Simulation summary

compound & symmetry & case & method & remark & result \\
\hline
hexagonal intermetallic AuZn$_{5}$ & P$\bar{6}$2m & - & DFT-LDA & - & electronic density of states near the Fermi level (within about 0.2 eV) 0.173 states/eV per atom \\
cubic intermetallic ScCu$_{5}$ & F$\bar{4}$3m & - & DFT-LDA & - & electronic density of states near the Fermi level (within about 0.2 eV) 0.573 states/eV per atom \\
hexagonal nickel monoboride & P6$_{3}$/mmc & - & PBEsol+SOC & - & electronic density of states near the Fermi level (within about 0.2 eV) 0.586 states/eV per atom \\
TaP & P-62m & - & optB86b-vdW & - & electronic density of states near the Fermi level (within about 0.2 eV) 0.406 states/eV per atom \\
tetragonal barium ruthenium arsenide (BaRuAs) & P4/nmm & - & SCAN & - & electronic density of states near the Fermi level (within about 0.2 eV) 0.605 states/eV per atom \\
Ag4SnBi & P4/mmm & - & r2SCAN+SOC & - & electronic density of states near the Fermi level (within about 0.2 eV) 0.330 states/eV per atom \\
cubic intermetallic TaFeNiAl & F$\bar{4}$3m & keeping the TaFeIrAl lattice & revTPSS & - & electronic density of states near the Fermi level (within about 0.2 eV) 0.469 states/eV per atom; Fermi velocity averaged over the Fermi surface 2.513 10⁵ m/s; spin polarization around the Fermi energy 26.09 %; largest local magnetic moment (spin contribution) 1.342 Bohr magnetons \\
rhombohedral strontium silver phosphide (SrAg$_{4}$P$_{2}$) & R$\bar{3}$m & - & HSE06 hybrid DFT & - & electronic density of states near the Fermi level (within about 0.2 eV) 0.031 states/eV per atom; Voigt–Reuss–Hill shear modulus 26.48 GPa; E$_{Hill}$ 70.36 GPa; elastic constant C$_{11}$ 128.0 GPa; elastic constant C$_{12}$ 63.35 GPa; elastic constant C$_{13}$ 36.64 GPa \\
tetragonal PbGeTe$_{4}$ & I422 & under biaxial strain of -0.5% in the (001) plane & OFR2 & - & electronic density of states near the Fermi level (within about 0.2 eV) 0.178 states/eV per atom; E$_{strain}$ 0.523 meV per atom; average in-plane stress (tensile positive) -0.466 GPa \\
tetragonal intermetallic TaMo$_{2}$Ga & P4/mmm & - & HSE06 hybrid DFT & - & electronic density of states near the Fermi level (within about 0.2 eV) 0.480 states/eV per atom; Fermi velocity averaged over the Fermi surface 4.531 10⁵ m/s; Voigt–Reuss–Hill shear modulus 105.9 GPa; E$_{Hill}$ 274.0 GPa; elastic constant C$_{11}$ 326.9 GPa; elastic constant C$_{12}$ 169.9 GPa \\
cubic niobium antimonide (NbSb) & P2$_{1}$3 & - & DFT-LDA & - & electronic density of states near the Fermi level (within about 0.2 eV) 0.829 states/eV per atom \\
orthorhombic Ga$_{4}$AlN$_{3}$As$_{2}$ & Imm2 & - & HSE06 hybrid DFT & - & electronic density of states near the Fermi level (within about 0.2 eV) 0.025 states/eV per atom \\
monoclinic zirconium titanium telluride (ZrTiTe$_{4}$) & P2/m & +3.6% shear deformation between [010] and [100] & HSEsol & doubtful & electronic density of states near the Fermi level (within about 0.2 eV) 0.231 states/eV per atom \\
rhombohedral In$_{4}$NPAs$_{2}$ & R3m & uniaxial strain ∥ [1$\bar{1}$00]: -1% & DFT-LDA & - & electronic density of states near the Fermi level (within about 0.2 eV) 0.097 states/eV per atom; E$_{strain}$ 0.521 meV per atom; uniaxial normal stress (compression negative) -0.733 GPa \\
tetragonal intermetallic NbCu$_{4}$ & I4/m & - & HSE06 hybrid DFT & - & electronic density of states near the Fermi level (within about 0.2 eV) 0.507 states/eV per atom \\
trigonal intermetallic IrAl & P3m1 & keeping the NiAl lattice & rSCAN & - & electronic density of states near the Fermi level (within about 0.2 eV) 0.461 states/eV per atom \\
rhombohedral intermetallic MgRh$_{5}$ & R32 & - & r2SCAN meta-GGA & - & electronic density of states near the Fermi level (within about 0.2 eV) 1.377 states/eV per atom \\
orthorhombic Cu$_{3}$SeF$_{2}$ & Immm & - & HISS & - & electronic density of states near the Fermi level (within about 0.2 eV) 0.169 states/eV per atom \\
tetragonal calcium platinum nitride (Ca$_{2}$PtN$_{2}$) & I4/mmm & - & DFT-LDA & - & electronic density of states near the Fermi level (within about 0.2 eV) 0.746 states/eV per atom \\
trigonal intermetallic SrCaHg$_{2}$Sn$_{2}$ & P3m1 & - & BEEF-vdW & - & electronic density of states near the Fermi level (within about 0.2 eV) 0.206 states/eV per atom \\
SrAgSi & P63/mmc & on the lattice of SrCuSi & HISS & doubtful: the average over energy may be far from the value at the Fermi level itself, and can even change the other way & electronic density of states near the Fermi level (within about 0.2 eV) 0.314 states/eV per atom \\
rhombohedral tantalum molybdenum oxide (Ta$_{3}$MoO$_{6}$) & R3 & - & r2SCAN meta-GGA & - & electronic density of states near the Fermi level (within about 0.2 eV) 0.537 states/eV per atom \\
hexagonal intermetallic ScAgGa & P$\bar{6}$m2 & uniaxial strain ∥ [1$\bar{1}$00]: +0.75% & HISS & - & electronic density of states near the Fermi level (within about 0.2 eV) 0.397 states/eV per atom; Fermi velocity averaged over the Fermi surface 6.488 10⁵ m/s; E$_{strain}$ 0.621 meV per atom; uniaxial normal stress (compression negative) 1.225 GPa \\
ZrV2S3Se3 & P3m1 & - & r2SCAN meta-GGA & - & electronic density of states near the Fermi level (within about 0.2 eV) 0.366 states/eV per atom; spin polarization around the Fermi energy 81.46 %; largest local magnetic moment (spin contribution) 1.356 Bohr magnetons \\